- α-cristobalite SiO2(101) at a hydroxyl coverage of 4.9 nm⁻² (one OH per silanol Si), reaction O-H* + SiMe2Cl2 → O-SiMe2Cl* + HCl (first ligand exchange), lateral cell size 1.63 nm²: r2SCAN+rVV10 (remark: this method missed its lab check on barriers) activation barrier (from the adsorbed state) 0.89 eV, transition-state energy (relative to the separated reactants) 0.36 eV, reverse barrier (from the adsorbed products) 0.95 eV, overall barrier (largest rise from any state to a later one, desorption included) 0.89 eV
- hydroxylated anatase TiO2(001) with 4.7 terminal OH/nm², reaction O-H* + MgCp2 → O-Mg(C5H5)* + CpH (first ligand exchange), lateral cell area of 1.28 nm²: rev-vdW-DF2//r2SCAN+rVV10 (remark: r2SCAN+rVV10 missed its lab check on barriers; a structure isn't fully relaxed; charge probably enters the slab's conduction band, so it's sensitive to the k-mesh and method) activation barrier (from the adsorbed state) 0.34 eV
- a-MgSiO3, reaction Si-O + HBr → Si-Br + H-O of one molecule with one Si-O bond, at one 1.64 Å bond chosen for a low-energy saddle point, where the Si under attack has 4 O neighbours and the leaving O has 1 Si and 2 Mg, its other bonds lying at 116° and 134° to this one: PBE0-D3(BJ) on r2SCAN+rVV10 geometries (remark: barely checked against measurements; a learned potential made the glass; other bonds change too; probably about 0.2 eV too low, to judge by coupled cluster on molecules; the search is unsure in glasses with a metal; the highest of 2 saddles; includes the molecule's move from another atom, where it may react more easily; next to no barrier is left with zero-point energy; a higher saddle may lie on the way) activation barrier (from the molecule's lowest state beside the bond) 0.04 eV
- H/Si(001)-(2×1), H-covered everywhere but the reaction site, reaction GeH3Cl(g) → GeH3* + Cl* (dissociative adsorption) at neighbouring atoms of two dimers in one row (bare Si and bare Si), lateral cell area of 2.36 nm²: RPBE//r2SCAN+rVV10 (remark: r2SCAN+rVV10 missed its lab check on barriers) activation barrier (from the adsorbed state) 0.16 eV, transition-state energy (relative to the separated reactants) 0.24 eV, reverse barrier 2.59 eV, overall barrier (largest rise from any state to a later one) 0.24 eV